Computed values

compound & space group & case & method & remark & result \\
\hline
pair of neutral Rh and Cs atoms in vacuum & - & lowest state found, classical two-body scattering using the repulsive portion of V(R), COM collision energy & scalar-relativistic PBE0 & not checked against measurements & MTCS at 100 eV 5.26 Å²; MTCS at 300 eV 3.51 Å²; MTCS at 1000 eV 2.01 Å²; MTCS at 3000 eV 1.09 Å² \\
Ru & P6$_3$/mmc & freestanding 1.17-nm-thick (10-10)-oriented thin film, atomic layers: 10, termination: Ru on both faces, cut 0.78 Å above the adjacent layer, top-face adsorbate: ordered O, 8.7 at./nm², temperature: 300 K, transport direction: [1-210] & RPBE on rescaled r2SCAN geometries & not checked against measurements; functionals differ widely on its moments & ballistic electrical conductance per unit transverse length 18.0 G₀/nm; Sharvin conductance per unit area 1.18 ×10¹⁵ S/m²; bulk-normalized ballistic conductance per area 0.819; conductivity relative to bulk at the same constant relaxation time 0.593; percentage of ballistic conductance carried by majority-spin electrons 50 %; ballistic conductance ratio G/G$_{clean}$ (same crystallographic direction) 0.879 \\
reactant complex of the gas-phase abstraction Ru(EtCp)2 + H → Ru(cyclo[C(CHCH3)CHCHCHCH])(EtCp) + H2 & - & total electron spin 1/2 & ωB97M-V//ωB97X-D3(BJ) & not checked against measurements & ΔH(298 K) relative to separated reactants 1.0 kJ mol⁻¹ \\
amorphous indium gallium oxide with an atomic In:Ga ratio of 1:1 & - & In atom (bonded to 5 O and 1 H; to 5 O without the defect; 1.92 Å from the defect) at interstitial H (charge -1; as H on metal; nearest metals Ga at 1.6 Å, In at 1.9 Å, Ga at 2.7 Å, In at 2.9 Å and Ga at 3.0 Å) & LAK on r2SCAN geometries & such values missed their lab check, which had only other elements; a learned potential made the glass; usually not the lowest form at this charge & ¹¹⁵In NQCC (C_Q) -269 MHz \\
the reaction Ta(CH3CH(CH2)CH3)I4* → Ta(CH3C(CH2)CH3)I4* + H* on Al-terminated Al3Ta(110) & - & - & r2SCAN+rVV10//rev-vdW-DF2 & this method puts whole depositions too far uphill & energy change of the surface reaction, each species adsorbed on its own 0.61 eV \\
ligand-exchange equilibrium [NbOF$_4$(H$_2$O)]⁻ + HF ⇌ [NbF$_5$(OH)]⁻ + H$_2$O in water & - & - & r2SCAN-D4/SMD//B3LYP-D4 with no outer waters & not checked against measurements, and ωB97M-V/SMD's mean absolute error on binding constants is 8.1 log units & log K$_{eq}$ at 25 °C 4.3 \\
clean Au(111) & - & ordered monolayer of the thiol C18H38S (R-SH → RS* + ½ H2, R = octadecyl), coverage 5.49 molecules nm⁻², 2 per surface cell & r2SCAN+rVV10 on rev-vdW-DF2 geometries & not checked against measurements; without the herringbone reconstruction & work function of the bare surface 5.28 eV \\
NiAs-type CuSn & P6$_3$/mmc & r2SCAN-relaxed structure & r2SCAN + Boltzmann transport with a constant mean free path & not checked against measurements & Δρ$_⊥$/ρ$_0$ (orbital, averaged over three axes, Bλ = 100 T·nm) 1.1 %; Δρ$_⊥$/ρ$_0$ (orbital, averaged over three axes, Bλ = 1000 T·nm) 31 %; orbital LMR at B × MFP = 100 T nm (mean of three axes) 0.56 %; orbital LMR at B × MFP = 1000 T nm (mean of three axes) 15 % \\